First-principles data

Formula & Symmetry & Method & Result \\
\hline
Li$_{2}$Pb$_{3}$S$_{6}$U & C2/m, No. 12 & r2SCAN shifted to the HSE06 gap & refractive index in the long-wavelength limit 2.61; ε$_∞$ 6.83; real refractive index (589 nm) 2.79; birefringence in the long-wavelength limit 0.136; birefringence at 589 nm 0.178; direct absorption edge (α = 1 μm⁻¹) 2.37 eV \\
Sr2CeHfAs4 & P2/m & r2SCAN+rVV10 shifted to the HSE06 gap & refractive index in the long-wavelength limit 4.12; ε$_∞$ 17.0; real refractive index (589 nm) 3.17; birefringence in the long-wavelength limit 0.624; birefringence at 589 nm 0.264; direct absorption edge (α = 1 μm⁻¹) 0.70 eV \\
AgZnGaS3 & Cm & r2SCAN shifted to the HSE06 gap & refractive index in the long-wavelength limit 2.40; ε$_∞$ 5.74; real refractive index (589 nm) 2.57; birefringence in the long-wavelength limit 0.061; birefringence at 589 nm 0.025; direct absorption edge (α = 1 μm⁻¹) 2.21 eV \\
C$_{17}$H$_{15}$N$_3$S$_2$ & P$\bar{1}$, triclinic & r2SCAN+rVV10 shifted to the HSE06 gap & refractive index in the long-wavelength limit 1.89; ε$_∞$ 3.58; real refractive index (589 nm) 1.96; birefringence in the long-wavelength limit 0.379; birefringence at 589 nm 0.444; V-number 16 \\
Li2GaH5 & I41/amd & r2SCAN shifted to the HSE06 gap & refractive index in the long-wavelength limit 1.80; ε$_∞$ 3.24; real refractive index (589 nm) 1.85; birefringence in the long-wavelength limit 0.026; birefringence at 589 nm 0.035; V-number 23 \\
CsPaP$_2$ & R$\bar{3}$m, rhombohedral & r2SCAN+rVV10 shifted to the HSE06 gap & refractive index in the long-wavelength limit 2.97; ε$_∞$ 8.84; real refractive index (589 nm) 4.23; birefringence in the long-wavelength limit 0.531; birefringence at 589 nm 1.294; direct absorption edge (α = 1 μm⁻¹) 2.07 eV \\
Sr$_3$Co$_3$O$_8$ & Cm, monoclinic & r2SCAN+U shifted to the HSE06 gap & refractive index in the long-wavelength limit 2.68; ε$_∞$ 7.16; real refractive index (589 nm) 2.95; birefringence in the long-wavelength limit 0.183; birefringence at 589 nm 0.412; direct absorption edge (α = 1 μm⁻¹) 1.31 eV \\
K$_3$(HF)$_2$(HSO$_4$)(SO$_4$) & C2, monoclinic & r2SCAN shifted to the HSE06 gap & refractive index in the long-wavelength limit 1.49; ε$_∞$ 2.21; real refractive index (589 nm) 1.49; birefringence in the long-wavelength limit 0.017; birefringence at 589 nm 0.017; V-number 91 \\
RbSrMnBr$_5$ & C2/c, monoclinic & r2SCAN+U+rVV10 shifted to the HSE06 gap & refractive index in the long-wavelength limit 1.69; ε$_∞$ 2.85; real refractive index (589 nm) 1.72; birefringence in the long-wavelength limit 0.018; birefringence at 589 nm 0.020; V-number 34 \\
Ag$_3$NbS$_4$ & Pmn2$_1$, orthorhombic & r2SCAN shifted to the HSE06 gap & refractive index in the long-wavelength limit 2.77; ε$_∞$ 7.66; real refractive index (589 nm) 3.27; birefringence in the long-wavelength limit 0.097; birefringence at 589 nm 0.150; direct absorption edge (α = 1 μm⁻¹) 2.42 eV \\
K$_2$UOS$_3$ & Immm, orthorhombic & r2SCAN shifted to the HSE06 gap + spin-orbit coupling & refractive index in the long-wavelength limit 2.40; ε$_∞$ 5.77; real refractive index (589 nm) 2.54; birefringence in the long-wavelength limit 0.485; birefringence at 589 nm 0.850; direct absorption edge (α = 1 μm⁻¹) 1.43 eV \\
Rb$_2$MoF$_6$ & P$\bar{3}$m1, trigonal & r2SCAN+U shifted to the HSE06 gap & refractive index in the long-wavelength limit 1.56; ε$_∞$ 2.43; real refractive index (589 nm) 1.58; birefringence in the long-wavelength limit 0.023; birefringence at 589 nm 0.029; direct absorption edge (α = 1 μm⁻¹) 5.41 eV \\